Crystal & Symmetry & Case & Method & Remark & Result \\
\hline
MoCl$_{4}$···SiHCl$_{3}$ precursor complex on the gas-phase silylation pathway to Mo(SiCl$_{3}$)Cl$_{3}$ + HCl & - & triplet & PW6B95-D3(BJ)//ωB97X-D3(BJ) & not checked against measurements & H$_{rel}$ (298 K, separated reactants as zero) -13.9 kJ mol⁻¹ \\
splitting of the Ge–H bond in Ge(GeH$_{3}$)$_{2}$(OH)–H (a cluster mimicking Ge) by molecular water under aqueous conditions & - & 3 further explicit waters, in pure water, direct path with no adduct & ωB97M-V/SMD//B3LYP-D4 & this method missed its lab check & Gibbs free energy of association of the separated reactants into the reactant complex at 25 °C 13.2 kJ mol⁻¹; G(TS) − ΣG(isolated reactants) at 25 °C for Ge–O formation and Ge–H scission with transfer of 3 H 160.9 kJ mol⁻¹; relative free energy of the product complex (PC) at 25 °C, with the sum of the isolated reactants set to zero -4.1 kJ mol⁻¹ \\
unsupported 8-cation-layer ZrO$_{2}$ (112) slab cleaved from the tetragonal P42/nmc phase & - & indexed on a 3.6 × 3.6 × 5.2 Å cell, with 1 HCl taken up on each face per 37 Å² cell & r²SCAN+rVV10 & not checked against measurements; it may have no barrier to the lower form; only metastable & surface stress component parallel to the 5.08 Å lattice vector (positive = tensile) -1.41 N/m; τ$_{⊥}$ (surface stress normal to the 5.08 Å cell edge, tension positive) 1.84 N/m; absolute off-diagonal component of the surface stress tensor, with one axis along the 5.08 Å cell edge 0.02 N/m \\
amorphous HfO$_{2}$ substrate with 6.7 OH sites per square nanometer bearing the surface-bound MoOCl$_{3}$ and Cl fragments of a dissociated MoOCl$_{4}$ molecule & - & reaction MoOCl3* + H2 → MoHCl3(OH)* (with further changes of bonds), 1.19 nm² cell, gas at 10 Pa & transition-state theory on optB88-vdW//r²SCAN+rVV10 & not checked against measurements; one patch of a glass that a learned potential made; other bonds change too; the precursor's own reaction is doubtful; the product can fall back, so it assumes a further step that takes 1 s; the reference surface relaxed to a lower form; with estimated vibrations & log10(r$_{net}$ / s⁻¹) per site at 150 °C, competing reactions neglected -18.9; log10(r$_{net}$ / s⁻¹) per site at 250 °C, competing reactions neglected -14.9; log10(r$_{net}$ / s⁻¹) per site at 350 °C, competing reactions neglected -13.4; log10(r$_{net}$ / s⁻¹) per site at 450 °C, competing reactions neglected -13.2 \\
dissociation of aqueous [WOF$_{3}$(OH)(H$_{2}$O)] into H⁺ and [WO$_{2}$F$_{3}$(H$_{2}$O)]⁻ & - & - & PBE0-D3(BJ)/SMD//B3LYP-D4 with 12 explicit outer waters & the same calculation in ωB97M-V/SMD missed its lab check; the method's mean absolute error on like measurements is 2.2 log units & ionisation constant pKa at 25 °C 0.0 \\
alpha-aluminum oxide & R-3c, no. 167 & Fe$_{\mathrm{i}}$ defect, charge +1, spin 3/2, about Ci symmetry, nucleus: Al with 6 O at 1.84 to 1.97 Å, 3.68 Å from the atom with the most spin, mean of 2 alike & r²SCAN on HSE06 geometries & the isotropic part lacks core polarization & isotropic component of the aluminum-27 hyperfine interaction 1.73 MHz; ²⁷Al anisotropic hyperfine constant b (A∥ = a + 2b) 0.47 MHz \\
LiC$_{6}$ (lithium carbide) & P6/mmm, no. 191 & r2SCAN structure & DFT-PBEsol & - & Fermi velocity averaged over the Fermi surface 8.51 ×10⁵ m/s \\
the reaction CH3CH2CH3* → CH3CH2CH2* + H* on Mo(110) & - & - & rev-vdW-DF2 & - & d(C–H) at the transition state for the bond being cleaved 1.43 angstrom; ν$_{imag}$ of the transition state (magnitude, slab frozen) 1087 cm⁻¹; net Bader charge on the adsorbate in the activated complex -0.37 e; zero-point energy contribution to the forward activation barrier -0.17 eV \\
amorphous Si3N4 with 4.3 NH2 and 4.3 NH per nm² & - & reaction N-H* + GeCl4 → N-GeCl3* + HCl, 1.16 nm² cell, gas at 10 Pa & transition-state theory on r²SCAN+rVV10 & this method missed its lab check on sticking probabilities; its edge-sharing tetrahedra may be unusually reactive; one patch of a glass that a learned potential made; the adsorbed by-product has given its proton to another atom; the slab has a lower form & log10 of the reverse rate constant in s⁻¹ at 250 °C 11.1 \\
substitutional In at the Co site 0.2 Å below the Al/Co-terminated CoAl(110) surface & - & In relaxes off the site & rev-vdW-DF2 & - & In height above the topmost atoms of the clean surface 1.04 angstrom; off-centre displacement of the indium atom 1.24 angstrom; In–Al nearest-neighbour distance 2.79 angstrom; In–Co nearest-neighbour distance 2.99 angstrom; partial charge on In from Bader analysis -0.17 e; maximal displacement magnitude among host atoms 0.16 angstrom \\
gas-phase dissociation NiCl2(cod)⁺ (rearranged) → NiCl(cod) + Cl⁺ & - & cod: 1,5-cyclooctadiene & ωB97M-V//ωB97X-D3(BJ) & not checked against measurements; the double hybrid and the other functionals disagree; spin-contaminated & ΔE of dissociation at 0 K 7.27 eV \\
amorphous SiO2 with 4.1 OH per nm² & - & reaction O-H* + HfCp(NMe2)3 → O-Hf(C5H5)(NMe2)2* + HNMe2 (HfCp(NMe2)3 = (cyclopentadienyl)tris(dimethylamido)hafnium) at a full inhibitor layer of HCOOH (bound by HCOOH + OH* → CHO2* + H2O; 4.1 per nm²), less one molecule per cell,, 1.45 nm² cell, gas at 10 Pa & transition-state theory on rev-vdW-DF2//r²SCAN+rVV10 & not checked against measurements; from a constrained structure, not a true saddle; one patch of a glass that a learned potential made; other bonds change too; the slab has a lower form; with estimated vibrations & log10 of the reverse rate constant in s⁻¹ at 250 °C 11.4; lg of the reactive collision probability at the surface at 250 °C 0.0 \\